Within r2SCAN+rVV10, a surface Hf atom (bonded to 5 O, and to 2 F of the adsorbate; 0.8 Å below the adsorbate-free surface's top heavy atom) beside reacted WF6 (split into F5W (on Hf and O) and F (on Hf)) on bare monoclinic-phase HfO2 (-111) substrate (θ = 0.76 nm⁻²) (remark: other products may be lower) is found to have a length of the shortest hafnium–oxygen bond of 2.05 Å, a d_max(Hf–O) of 2.25 Å, a closest Hf–F contact distance to the adsorbate of 2.05 Å and a longest Hf–F bond length to the adsorbate of 2.18 Å.